Calculated properties

| Crystal | System | Functional | Remark | Result |
|---|---|---|---|---|
| amorphous InGaO_x (In/Ga = 2/1) | nearest metal to an H on metal at an O vacancy holding one H (charge -1; with two electrons trapped on metals) | DFT (r2SCAN) | such values missed their lab check, which had only other elements; a learned potential made the glass; most sites may ionize in a larger cell; some sites include a lasting rearrangement of the glass; most sites are probably less stable than at charge +1 | size of the quadrupole coupling C_Q of ¹¹⁵In (mean over 8 sites where that is In) 236 MHz; size of the quadrupole coupling C_Q of ¹¹⁵In (lowest of 8 sites where that is In) 77 MHz; size of the quadrupole coupling C_Q of ¹¹⁵In (highest of 8 sites where that is In) 438 MHz; scatter (1σ) of the size of the quadrupole coupling C_Q of ¹¹⁵In (over 8 sites where that is In) 102 MHz |
| a-InGaZnO (In:Ga:Zn = 2:1:2) | nearest metal to an H on metal at interstitial H (charge -1) | DFT (r2SCAN) | such values missed their lab check, which had only other elements; a learned potential made the glass; some sites aren't minima in HSE06; some sites include a lasting rearrangement of the glass; most sites probably have a lower form | size of the quadrupole coupling C_Q of ¹¹⁵In (mean over 7 sites where that is In) 212 MHz; size of the quadrupole coupling C_Q of ¹¹⁵In (lowest of 7 sites where that is In) 119 MHz; size of the quadrupole coupling C_Q of ¹¹⁵In (highest of 7 sites where that is In) 335 MHz; scatter (1σ) of the size of the quadrupole coupling C_Q of ¹¹⁵In (over 7 sites where that is In) 73 MHz; size of the quadrupole coupling C_Q of ¹¹⁵In (mean over the 3 sites where it's bonded to 4 O and 1 H) 224 MHz; size of the quadrupole coupling C_Q of ¹¹⁵In (mean over the 3 sites where it's bonded to 5 O and 1 H) 220 MHz |
| a-InGaZnO (In:Ga:Zn = 10:1:1) | metal with a share of the trapped electrons at interstitial H (charge -1; with two electrons trapped on metals) | LAK on r2SCAN geometries | such values missed their lab check, which had only other elements; a learned potential made the glass; most sites may ionize in a larger cell; some sites aren't minima in HSE06; most sites include a lasting rearrangement of the glass; most sites are probably less stable than at charge +1 | size of the quadrupole coupling C_Q of ¹¹⁵In (mean over the 7 sites where it's bonded to 5 O) 203 MHz |
| a-InGaZnO (In:Ga:Zn = 1:4:1) | metal atom (of those within 4 Å) whose 1s level changes most at an O vacancy (charge +2) | HSE06 on r2SCAN geometries | such values missed their lab check, which had only other elements; a learned potential made the glass; some sites include a lasting rearrangement of the glass | size of the quadrupole coupling C_Q of ¹¹⁵In (mean over 5 sites where that is In) 301 MHz; size of the quadrupole coupling C_Q of ¹¹⁵In (lowest of 5 sites where that is In) 180 MHz; size of the quadrupole coupling C_Q of ¹¹⁵In (highest of 5 sites where that is In) 369 MHz; scatter (1σ) of the size of the quadrupole coupling C_Q of ¹¹⁵In (over 5 sites where that is In) 74 MHz |
| melt-quenched amorphous InGaZnO4 (quench rate 270 K/ps) | metal atom (of those within 4 Å) whose 1s level changes most at interstitial H (charge +1) | HSE06 on r2SCAN geometries | such values missed their lab check, which had only other elements; a learned potential made the glass; most sites include a lasting rearrangement of the glass | size of the quadrupole coupling C_Q of ¹¹⁵In (mean over 9 sites where that is In) 233 MHz; size of the quadrupole coupling C_Q of ¹¹⁵In (lowest of 9 sites where that is In) 93 MHz; size of the quadrupole coupling C_Q of ¹¹⁵In (highest of 9 sites where that is In) 336 MHz; scatter (1σ) of the size of the quadrupole coupling C_Q of ¹¹⁵In (over 9 sites where that is In) 83 MHz; size of the quadrupole coupling C_Q of ¹¹⁵In (mean over the 4 sites where it's bonded to 5 O) 204 MHz |